Computed values

- In2GaSb3 (P3m1), neutral In vacancy (site 1 of 2), 24-atom cell: RPBE (remark: doubtful) near-Fermi-level density of states (DOS, window half-width ≈ 0.4 eV) 0.338 states/eV per atom
- rhombohedral ordered CoGe₀.₁₂₅Si₀.₈₇₅ (R3, No. 146), Pt dopant on a Co site (Pt_Co) (site 4 of 4), 1-in-16 replacement: AM05 (remark: doubtful: it includes the strain energy of another functional's geometry) energy of substitution 0.66 eV
- tetragonal gallium orthoniobate (I-4m2, No. 119), (1 0 0) surface, 7.6 Å thick: HSE06@PBE calculated minimum vertical band gap 5.116 eV
- NbWSe4 (P-6m2), Mo substituting for W, 1 in 4: PBE+D3(BJ) near-Fermi-level density of states (DOS, window half-width ≈ 0.4 eV) 0.398 states/eV per atom
- monoclinic In₆TeSe₂S₃ (Cm, No. 8), isolated sheet, layer number N = 1: PBE+D4 (remark: doubtful: it includes the strain energy of another functional's geometry) cleavage energy 0.29 J m⁻²
- orthorhombic WRuIr₂O₈ (Cmmm, No. 65), neutral missing Ir atom (V_Ir), 24-atom supercell, elemental reference states: DFT-PBE formation energy E_f 0.53 eV
- magnesia, (1 1 0) surface, 6.0 Å thick: DFT (LDA) E_vac − E_CBM 3.07 eV; vs lab value: MgO (Fm-3m): electron affinity 1 eV
- löllingite (iron diarsenide), (0 1 0) surface, 18.0 Å thick: DFT-PBEsol E_vac − EF 4.98 eV
- trigonal PdTeSe (P3m1, No. 156), neutral missing Pd atom (V_Pd), 27-atom supercell, elemental reference states: DFT-PBEsol formation energy E_f 1.56 eV
- rhombohedral ScBi₂FeO₆ (R3, No. 146), Al dopant on a Fe site (Al_Fe), 1-in-4 replacement: DFT-PBEsol (remark: not the ground state) energy of substitution -4.64 eV
- trigonal ZrPCl (P3m1, No. 156), S dopant on a Cl site (S_Cl), 1-in-9 doping, with +2.4% equibiaxial strain parallel to (0001): DFT (LDA) (remark: doubtful: it includes the strain energy of another functional's geometry) energy of substitution 1.38 eV
- trigonal Mg₆TeSe₅ (P31m, No. 157): r2SCAN+D3(BJ) ΔH_mix relative to MgTe (P63mc) and MgSe (P63mc) 7.158 meV atom⁻¹